Computed values

[PET-OMat-S (machine-learned potential)] Ru2Ni (Cmcm): bulk modulus = 267 GPa
[r2SCAN] AuLiP2(010) surface (C2/m), 14.5 Å film: mean distance to the nearest neighbour = 2.313 Å, distance between the film's outermost nuclei = 13.54 Å, shortest distance between two atoms = 2.139 Å
[MS2] Pt3SSe2Te3 (Cm): density of states within about 0.4 eV of the Fermi level = 0.295 states/eV per atom
[rev-vdW-DF2] SnHfS2Te2 (Cm), neutral tin-site vacancy (next to 2 S and 4 Te), 36-atom cell, from the pure elements (remark: doubtful: it includes the strain energy of another functional's geometry): formation energy = 1.87 eV
[MS-B86bl] Y6NiBr10 (P-1) (remark: doubtful: it includes the strain energy of another functional's geometry): formation energy = -1.62 eV/atom
[BEEF-vdW] ZnCu2GeTe4 (I-4), platinum substitutional on zinc, 1 in 4: calculated gap between filled and empty levels = 0.000 eV
[rVV10] NbTe2 (P-6m2), sheet, 3 layers: cleavage energy = 0.56 J/m2
[r2SCAN] Cu3La3Sb4 (I-43d), germanium substitutional on antimony, 6.25% Ge (remark: doubtful): mean distance from the doped site to its 3 nearest neighbours = 2.593 Å